| crystal | symmetry | case | functional | remark | result | expt. |
|---|---|---|---|---|---|---|
| SrSi2-type BaSi₂ | - | Bi replacing Si (Bi_{Si}), substituted fraction x = 1/32 | SOGGA11-X | doubtful | theoretical widest gap near the Fermi level 1.298 eV; theoretical gap between filled and empty levels 1.298 eV | undoped BaSi2 (orthorhombic BaSi2 type, Pnma): band gap = 1.3 eV (300 K, indirect) |
| tetragonal FePd₅Sb | P4/mmm, no. 123 | - | GGA-PBEsol | - | lattice constant a 3.914 Å; lattice constant c 7.317 Å | - |
| tetragonal CoNi₅ | P4/mmm, no. 123 | (101) slab, 9.5 Å thin film | HSE | doubtful: the cells may be in different spin or electronic states, so their differences needn't come from the stated change | density of states within about 0.2 eV of the Fermi level 0.269 states/eV per atom; spin polarisation near the Fermi level -16.16 %; largest spin moment on one atom 2.199 μB | - |
| triclinic MgC₅P₂H₁₆O₉Cl₂ | P1̄, no. 2 | neutral O vacancy (V_{O}) (site 1 of 9), 70-atom cell, chemical potentials of the pure elements | LDA | doubtful: it includes the strain energy of another functional's geometry | defect formation energy 4.04 eV | - |
| HfZrV2S8 | C2/m | - | HSE06+D3(BJ) | - | net moment 0.17 μB/atom | - |
| YCuP | - | (112̄0) thin film, with a thickness of about 8 Å, orientation given in the ordered crystal's own axes | HSE | - | theoretical band gap 0.00 eV | - |
| orthorhombic BaCaSnP₂ | Cmc2₁, no. 36 | - | GGA-PBEsol | - | energy of formation -0.87 eV/atom | - |
| monoclinic AuSnAs | C2, no. 5 | (100) slab, 16.7 Å thin film | r²SCAN | - | theoretical band gap 0.00 eV | - |
| tetragonal Fe₂Co | I4/mmm, no. 139 | (110) slab, 7.9 Å thin film | EAM (force field) | - | surface energy 1.67 J/m2 | - |
| triclinic HfTiTa₂Pt₂S₁₂ | P1, no. 1 | - | LDA | doubtful: it includes the strain energy of another functional's geometry | energy of formation -1.13 eV/atom | - |
| rhombohedral Cu₂Cr₃AsS₈ | R3̄m, no. 166 | neutral H interstitial defect (Hᵢ), periodic cell with 28 atoms | PBEsol+DMFT | - | largest lasting moment of a d shell in the paramagnet 2.995 μB; largest instantaneous moment of a d shell 3.246 μB | - |
| orthorhombic BaRhIn₂ | Cmcm, no. 63 | (001) slab, 4.0 Å thin film | r²SCAN | - | work function 3.31 eV | - |
| tetragonal CaLaBi₆ | P4/mmm, no. 123 | neutral Bi vacancy (V_{Bi}) (next to 8 Bi, 2 Ca and 2 La), 32-atom cell, chemical potentials of the pure elements | LDA | doubtful: it includes the strain energy of another functional's geometry | defect formation energy 0.76 eV | - |
| hexagonal ZnMoN₂ | P6₃/mmc, no. 194 | (112̄0) slab, 5.8 Å thin film | GGA-PBEsol | - | ionization energy 4.02 eV | - |
| Ta3NbMo4 | P4/mmm | Ti substituting for Ta (site 3 of 3), 1 in 12 | HSE | - | substitution energy 0.56 eV | - |
| V3Mo5N8 | P-3m1 | neutral Mo vacancy (site 3 of 3), 32-atom cell, from the pure elements | AM05 | doubtful: it includes the strain energy of another functional's geometry | defect formation energy 2.03 eV | - |